Computed values

With r²SCAN, we obtain for vanadium (V, which isn't a vacancy) on Al's site in rhombohedral LaAlO3 [R-3c] (net spin 1 μB at charge +1 and 2 μB at charge 0) (remark: the carrier changes its orbital on the way; from an extrapolated curve; such barriers missed their lab check, and real ones can be far lower) an Eb,n (classical, CC diagram, q = +1 before capture) of 0.42 eV. With HISS, we obtain for a Ga vacancy near the interface of SiO2 on the polar faces of Al0.25Ga0.75N (0.8 Å into the Al0.25Ga0.75N from interface 1, the metal face, (0001), of Al0.25Ga0.75N against SiO2, at a site bonded to 3 N + 1 O, Fermi level at the VBM of Al0.25Ga0.75N, against α-Ga) (remark: one site in one model; includes a wider rearrangement of the stack; a hybrid's energy for a metal is a doubtful reference; not checked against measurements) an E_f (q = +2) of 1.53 eV, an E_f (q = +1) of 3.84 eV, an E_f (q = 0) of 6.67 eV and an E_f (q = -2) of 11.77 eV. With r²SCAN, we obtain for an O atom (bonded to 2 Ga and 2 Zn; 3.61 Å from the defect) at an O vacancy (charge +2; the missing O was bonded to 3 Ga; nearest metals Ga at 2.0 Å, Ga at 2.2 Å, Ga at 2.2 Å, Ga at 3.1 Å and Ga at 3.6 Å) in amorphous Ga-Zn oxide (Ga:Zn = 5:1) (remark: such values missed their lab check; a learned potential made the glass) a nuclear quadrupole coupling constant C_Q of ¹⁷O of -2.65 MHz and a quadrupolar asymmetry of 0.56. Calculations on a near-interface Si dangling bond with three O neighbours in SiO2/Si(001) (model 2) (2.6 Å into the amorphous SiO2 from interface 1, total charge 0, reaction: Si-Cl + H2O → Si-OH + HCl) with HISS + transition-state theory with a kT/h prefactor (remark: one path at one site in one model; not checked against measurements) yield a log10 of the ZPE-corrected forward rate constant in s⁻¹ at 125 °C of -0.6, a log10 of the ZPE-corrected forward rate constant in s⁻¹ at 400 °C of 5.2, a common logarithm of the zero-point-corrected back-reaction rate in s⁻¹ at 125 °C of -6.9 and a common logarithm of the zero-point-corrected back-reaction rate in s⁻¹ at 400 °C of 1.4. Calculations on a vacancy–carbon defect pair (V_N–C_N) in cubic BN (charge +1, spin 1/2, about Cs symmetry, nucleus: N with 4 B at 1.56 to 1.57 Å, 6.64 Å from the atom with the most spin) with HSE06 yield a ¹⁴N isotropic hyperfine coupling constant of 1.93 MHz, an axial part b of the ¹⁴N hyperfine interaction (A∥ = a_iso + 2b) of 0.31 MHz, a CQ(¹⁴N) of -0.07 MHz, a Voronoi spin population of the atom of 0.005 electrons, a s-orbital spin population in the atom's PAW sphere of 0.001 electrons and a Np↑ − Np↓ in the atom's PAW sphere of 0.003 electrons. With r²SCAN+rVV10, we obtain for the band of the antisymmetric C-H stretch of CH3 bonded to Si (4 modes per cell) at the reacting site after the step SiMe3(NMe2) → SiMe3* + NMe2* on pristine MgO(100) (cell area 1.4 nm²) (remark: such values missed their lab check in r2SCAN+rVV10; the product may have lower forms) a harmonic freq. (intensity-weighted avg.) of 3097 cm^-1, an anharmonic wavenumber ν̃_anh (Morse approximation) of 2968 cm^-1 and a harmonic wavenumber after deuteration (H → D) of 2288 cm^-1. With r²SCAN, we obtain for interstitial Na at the threading screw (c-type) dislocation in GaN [P63mc] (Burgers vector [0001], line along [0001], lowest core structure found, one defect per 10.4 Å of line) a nearest-neighbor distance of Na at the dislocation core, charge state +1 of 2.08 Å, a Loewdin partial charge of the sodium atom at the dislocation core, for overall defect charge +1 of 0.84 e, a distance r from the core center, most stable site, charge state +1 of 1.2 Å and an excess Voronoi cell volume in the defect-free core at its preferred segregation site (charge state +1) of 3.5 %. Calculations on an O atom (of a hydroxyl; neighbours Ga at 2.05 Å (which has 6 O), Ga at 2.12 Å (5 O), In at 2.25 Å (5 O); H at 0.972 Å; 0.97 Å from the defect) at an O vacancy holding two H (charge +2; as one H on metal and a hydroxyl; the missing O was bonded to 2 In and 2 Ga; nearest metals Ga at 1.9 Å, Ga at 2.4 Å, In at 2.5 Å, In at 3.0 Å and In at 3.4 Å) in amorphous 2:3:1 indium-gallium-zinc oxide with r²SCAN ΔSCF (remark: a learned potential made the glass; without the cell's charged background, about 0.2 eV higher per unit of positive charge) yield an O 1s XPS binding energy shift vs. the mean over O atoms in the defect-free film of 1.47 eV. Calculations on AlP:Si (F-43m, [Si] = 1.5×10²¹ cm⁻³, 6.25% of the Al sublattice) (periodically repeated neutral dopants, lattice constants fixed at the undoped r2SCAN values, no SOC) with HSE06 on r²SCAN geometries (remark: not checked against measurements) yield a Fermi level position above the CBM of 0.497 eV. Calculations on wurtzite ZnS with Mg on 16.7% of the cation sites (stress-free, one quasi-random Zn40Mg8S48 cell, uniform polarization reversal through the layered hexagonal structure) with HSE06 on r²SCAN+rVV10 geometries yield a calculated energy band gap (at the transition state) of 2.70 eV. Calculations on an O atom (bonded to 1 In and 3 Zn; 1.68 Å from the defect) at an O vacancy holding two H (charge +2; as one H on metal and a hydroxyl; the missing O was bonded to 1 In and 3 Zn; nearest metals Zn at 1.9 Å, Zn at 2.0 Å, In at 2.2 Å, Zn at 2.2 Å and Zn at 2.8 Å) in amorphous indium-zinc oxide (1:2 In:Zn) with r²SCAN (remark: such values missed their lab check; a learned potential made the glass) yield a nuclear quadrupole coupling constant C_Q of ¹⁷O of -1.80 MHz and a quadrupolar asymmetry of 0.59. With optB86b-vdW on r²SCAN geometries, we obtain for rhodium on the tungsten site in WN [Pm-3m] (remark: not checked against measurements) a solution energy of Rh relative to bulk Rh and bulk W of 2.13 eV. With rev-vdW-DF2, we obtain for dissociation of adsorbed SiH3Cl into SiH3* and Cl* on the Ru/Si-terminated (110) surface of CsCl-type RuSi at a Cl precoverage of 7.2 nm⁻² (surface cell area 0.97 nm²) (remark: the saddle has no imaginary mode on a rigid slab; the surface itself rearranges; the layer rearranges into a higher form than its reference, and a lower one may exist) a breaking Si-Cl bond distance at the TS of 2.62 Å, a net QTAIM charge on the adsorbate in the transition state of -0.08 e and a ZPE(TS) − ZPE(reactant state) of -0.04 eV. With r²SCAN on r²SCAN+rVV10 geometries, we obtain for the adsorbed product of the step O-H* + AlMe3 → O-AlMe2* + CH4 on α-quartz SiO2(10-10) with 7.6 vicinal silanols per nm² (coverage 0.76 per nm²) (remark: the product may have lower forms) a change in vacuum level on adsorption (after minus before) of 0.15 eV. Calculations on the reactant complex of the gas-phase protolysis SiCl(CH3)2(N(CH3)2) + HCl → SiCl2(CH3)(N(CH3)2) + CH4 (spin multiplicity 1) with ωB97X-D3(BJ) yield a hydrogen–carbon distance for the bond that the reaction forms of 3.18 Å and a hydrogen-carbon bond order from Mayer analysis for the bond that the reaction forms of 0.00. With binary-encounter-Bethe (BEB) theory on G0W0 levels//ωB97X-D3(BJ), we obtain for gaseous Ni(CO)2(NCMe) (name: (acetonitrile)dicarbonylnickel) (remark: not checked against measurements) a ⟨σ_ion v⟩ for Maxwellian electrons at kT_e = 2 eV of 5.1e-16 m³/s, a ⟨σ_ion v⟩ for Maxwellian electrons at kT_e = 3 eV of 3.3e-15 m³/s, a ⟨σ_ion v⟩ for Maxwellian electrons at kT_e = 5 eV of 1.9e-14 m³/s and a ⟨σ_ion v⟩ for Maxwellian electrons at kT_e = 10 eV of 1e-13 m³/s. Calculations on a Zn atom (bonded to 4 O; 3.48 Å from the defect) at interstitial H (charge -1; as H on metal; nearest metals Zn at 1.6 Å, Zn at 1.7 Å, Zn at 3.1 Å, Zn at 3.5 Å and Ga at 3.5 Å) in amorphous gallium-zinc oxide (1:5 Ga:Zn) with HSE06 on r²SCAN geometries (remark: such values missed their lab check; a learned potential made the glass; usually not the lowest form at this charge; includes a lasting rearrangement of the glass) yield a nuclear quadrupole coupling constant C_Q of ⁶⁷Zn of 29.2 MHz. With DD-PBE0, we obtain for interstitial H in amorphous In-Ga-Zn oxide (In:Ga:Zn = 1:3:6) (154-atom sample no. 3, Fermi level at the conduction band minimum, against ½H2) (remark: a learned potential made the glass; not checked against measurements; includes a lasting rearrangement of the glass) a formation energy of a hydroxyl with two nearby trapped electrons at the most stable site in charge state -1 of 0.04 eV. Calculations on an interstitial nitrogen atom in HfZrO4 [P2_1] (alloy with an ordered atomic arrangement) with r²SCAN with HSE06 band edges (remark: a lower state may be missing; a charge may not be stable; the host's gap may be too narrow) yield a (3+/2+) charge transition level above the VBM of 1.37 eV, a (3+/2+) charge transition level below the CBM of 4.33 eV, a (2+/+) charge transition level above the VBM of 1.43 eV and a (2+/+) charge transition level below the CBM of 4.28 eV. Calculations on HCOOH* → COOH* + H* on Mo(321) precovered with 10.8 F/nm² (surface cell area 1.11 nm²) with rev-vdW-DF2 (remark: not checked against measurements; the layer rearranges into a higher form than its reference, and a lower one may exist) yield a surface reaction energy ΔE, each adsorbate in its own cell of -0.05 eV. With r²SCAN, we obtain for layered hexagonal (held flat) ZnO with Cd on 8.33% of the cation sites (clamped to the wurtzite phase's (0001) plane at +1% biaxial strain, one quasi-random Zn44Cd4O48 cell) (remark: not checked against measurements) a lattice constant a of 3.300 Å and a cell length c of 4.836 Å. Calculations on a scandium–fluorine defect pair (Sc_Hf–F_O) in monoclinic HfO2 [P2_1/c] (energetically preferred configuration in each charge state) with DD-r²SCAN (remark: not checked against measurements) yield a (0/-) charge transition level above the VBM of 6.23 eV, a pressure coefficient of the (0/-1) transition level relative to the valence band maximum of 24 meV/GPa and a d[EC − ε(0/-1)]/dP of -16 meV/GPa. Calculations on the aqueous conversion of [MoO2(C6H4O2)2]²⁻ (distorted octahedral, singlet, ligand bound by 4 phenolic O) to [MoO2(C6H4O2)(C6H5O2)(OH)]²⁻ (octahedral, singlet, ligand bound by 3 phenolic O, protonated at phenolic O) (balanced by liquid water; ligand, in any protonation state: catecholate) with r²SCAN-D4/SMD//B3LYP-D4 with no outer waters (remark: not checked against measurements) yield a standard free energy change ΔG° at 25 °C of 33.0 kJ mol⁻¹. With r²SCAN, we obtain for cleavage on the (10-11) plane of Hf [P6_3/mmc] (bulk interplanar distance at the cut d = 2.02 Å) (remark: not checked against measurements; r2SCAN probably overstates the clean faces' magnetism) a work of cleavage into two relaxed (1×1) surfaces of 3.94 J/m^2, a sum of the unrelaxed surface energies of the two cleavage faces (γ1 + γ2) of 4.06 J/m^2, a critical cleavage stress σc for rigid separation of 18.3 GPa, an opening δ at σ_max of 0.6 Å and an ideal work of separation per severed bond (no relaxation) of 0.66 eV.